Rh2Cu2Zn3 (space group R-3m, rhombohedral) by DFT-r2SCAN → Rh 4d contribution to N(EF) in states per eV per Rh atom 0.71, Cu 3d contribution to N(EF) in states per eV per Cu atom 0.13, Zn 3d contribution to N(EF) in states per eV per Zn atom 0.015
CuMgSbSe3 (space group P21/m, monoclinic) by DFT-r2SCAN → Cu 3d contribution to N(EF) in states per eV per Cu atom 0.27, Sb 5s contribution to N(EF) in states per eV per Sb atom 0.005, Sb 5p contribution to N(EF) in states per eV per Sb atom 0.33, Se 4p contribution to N(EF) in states per eV per Se atom 0.13
Y2Cu4P5 (space group I4/mmm, tetragonal) by DFT-r2SCAN → Y 4d contribution to N(EF) in states per eV per Y atom 0.18, Cu 3d contribution to N(EF) in states per eV per Cu atom 0.15, P 3p contribution to N(EF) in states per eV per P atom 0.30
CrB-type ZrNi by DFT-r2SCAN → Zr 4d contribution to N(EF) in states per eV per Zr atom 0.56, Ni 3d contribution to N(EF) in states per eV per Ni atom 0.20
Y8IrAg2 (space group C2/m, monoclinic) by DFT-r2SCAN → Y 4d contribution to N(EF) in states per eV per Y atom 0.69, Ir 5d contribution to N(EF) in states per eV per Ir atom 0.18, Ag 4d contribution to N(EF) in states per eV per Ag atom 0.043
ordered Mg0.5Zn2.5Au (space group Immm, orthorhombic) by DFT-r2SCAN → Au 5d contribution to N(EF) in states per eV per Au atom 0.047, Zn 3d contribution to N(EF) in states per eV per Zn atom 0.005
Y6CO2N2 (space group C2/m, monoclinic) by DFT-r2SCAN → Y 4d contribution to N(EF) in states per eV per Y atom 0.40, C 2p contribution to N(EF) in states per eV per C atom 0.055, O 2p contribution to N(EF) in states per eV per O atom 0.029, N 2p contribution to N(EF) in states per eV per N atom 0.050
BaLa2Cu6 (space group P6/mmm) by DFT-r2SCAN → Ba 5d contribution to N(EF) in states per eV per Ba atom 0.66, La 5d contribution to N(EF) in states per eV per La atom 1.13, La 4f contribution to N(EF) in states per eV per La atom 0.11, Cu 3d contribution to N(EF) in states per eV per Cu atom 0.062
Ag2Te (space group Pmmn) by DFT-r2SCAN → Ag 4d contribution to N(EF) in states per eV per Ag atom 0.002, Te 5s contribution to N(EF) in states per eV per Te atom 0.00, Te 5p contribution to N(EF) in states per eV per Te atom 0.015
MgZr2Ti (space group P4/mmm, tetragonal) by DFT-r2SCAN → Zr 4d contribution to N(EF) in states per eV per Zr atom 1.04, Ti 3d contribution to N(EF) in states per eV per Ti atom 0.57
BaIr3Ge2 (space group P6/mmm, hexagonal) by DFT-r2SCAN → Ba 5d contribution to N(EF) in states per eV per Ba atom 0.15, Ir 5d contribution to N(EF) in states per eV per Ir atom 0.33, Ge 4s contribution to N(EF) in states per eV per Ge atom 0.029, Ge 4p contribution to N(EF) in states per eV per Ge atom 0.21
PuSbTe (space group P4/nmm, tetragonal) by r2SCAN+rVV10 → Pu 6d contribution to N(EF) in states per eV per Pu atom 0.041, Pu 5f contribution to N(EF) in states per eV per Pu atom 0.24, Sb 5s contribution to N(EF) in states per eV per Sb atom 0.021, Sb 5p contribution to N(EF) in states per eV per Sb atom 0.15, Te 5s contribution to N(EF) in states per eV per Te atom 0.001, Te 5p contribution to N(EF) in states per eV per Te atom 0.045
MnIr6Al5 (space group Cmmm) by DFT-r2SCAN → Mn 3d contribution to N(EF) in states per eV per Mn atom 0.19, Ir 5d contribution to N(EF) in states per eV per Ir atom 0.16, Al 3p contribution to N(EF) in states per eV per Al atom 0.051
Ho3Os4Ge13 (space group Pm-3n, cubic) by DFT-r2SCAN → Ho 5d contribution to N(EF) in states per eV per Ho atom 0.28, Os 5d contribution to N(EF) in states per eV per Os atom 0.45, Ge 4s contribution to N(EF) in states per eV per Ge atom 0.028, Ge 4p contribution to N(EF) in states per eV per Ge atom 0.25
Y4PdAg2Ga (space group R-3m) by DFT-r2SCAN → Y 4d contribution to N(EF) in states per eV per Y atom 0.82, Pd 4d contribution to N(EF) in states per eV per Pd atom 0.14, Ag 4d contribution to N(EF) in states per eV per Ag atom 0.067, Ga 4s contribution to N(EF) in states per eV per Ga atom 0.023, Ga 4p contribution to N(EF) in states per eV per Ga atom 0.43
Zr3PN (space group Cmcm, orthorhombic) by DFT-r2SCAN → Zr 4d contribution to N(EF) in states per eV per Zr atom 0.45, P 3p contribution to N(EF) in states per eV per P atom 0.081, N 2p contribution to N(EF) in states per eV per N atom 0.067
Ca3Pd2Ag3 (space group P-62m, hexagonal) by DFT-r2SCAN → Ca 3d contribution to N(EF) in states per eV per Ca atom 0.33, Pd 4d contribution to N(EF) in states per eV per Pd atom 0.13, Ag 4d contribution to N(EF) in states per eV per Ag atom 0.038
SnTe2Se (space group Cmcm, orthorhombic) by r2SCAN+rVV10 → Sn 5s contribution to N(EF) in states per eV per Sn atom 0.17, Sn 5p contribution to N(EF) in states per eV per Sn atom 0.084, Te 5s contribution to N(EF) in states per eV per Te atom 0.023, Te 5p contribution to N(EF) in states per eV per Te atom 0.40, Se 4p contribution to N(EF) in states per eV per Se atom 0.31
Er5Co4Si14 (space group P21/c, monoclinic) by DFT-r2SCAN → Er 5d contribution to N(EF) in states per eV per Er atom 0.43, Co 3d contribution to N(EF) in states per eV per Co atom 0.50, Si 3p contribution to N(EF) in states per eV per Si atom 0.14
Pd2InAl (space group P21) by DFT-r2SCAN → Pd 4d contribution to N(EF) in states per eV per Pd atom 0.16, In 5s contribution to N(EF) in states per eV per In atom 0.074, In 5p contribution to N(EF) in states per eV per In atom 0.29, Al 3p contribution to N(EF) in states per eV per Al atom 0.30
Y3RuIn5 (space group P-62m) by DFT-r2SCAN → Y 4d contribution to N(EF) in states per eV per Y atom 0.55, Ru 4d contribution to N(EF) in states per eV per Ru atom 0.81, In 5s contribution to N(EF) in states per eV per In atom 0.030, In 5p contribution to N(EF) in states per eV per In atom 0.33
TiNbN2 (space group P4/mmm, tetragonal) by DFT-r2SCAN → Ti 3d contribution to N(EF) in states per eV per Ti atom 0.79, Nb 4d contribution to N(EF) in states per eV per Nb atom 0.65, N 2p contribution to N(EF) in states per eV per N atom 0.13
PaCoGeH (space group P-6m2, hexagonal) by DFT-r2SCAN → Pa 6d contribution to N(EF) in states per eV per Pa atom 0.33, Pa 5f contribution to N(EF) in states per eV per Pa atom 0.51, Co 3d contribution to N(EF) in states per eV per Co atom 0.27, Ge 4s contribution to N(EF) in states per eV per Ge atom 0.006, Ge 4p contribution to N(EF) in states per eV per Ge atom 0.19, H 1s contribution to N(EF) in states per eV per H atom 0.007
SrLa2SbN (space group P4/mmm, tetragonal) by r2SCAN+rVV10 → Sr 4d contribution to N(EF) in states per eV per Sr atom 0.52, La 5d contribution to N(EF) in states per eV per La atom 1.00, La 4f contribution to N(EF) in states per eV per La atom 0.13, Sb 5s contribution to N(EF) in states per eV per Sb atom 0.012, Sb 5p contribution to N(EF) in states per eV per Sb atom 0.10, N 2p contribution to N(EF) in states per eV per N atom 0.050